Calculations on In transport along the Σ11 (113)/[11̄0] symmetric tilt grain boundary in face-centred cubic Cu with RPBE (remark: the same calculation in r2SCAN missed its lab check) yield a migration barrier of the pair of substitutional In and a vacancy on Cu sites (along [1-10]) of 0.75 eV and a migration barrier of the pair of substitutional In and a vacancy on Cu sites (along [33-2]) of 1.07 eV.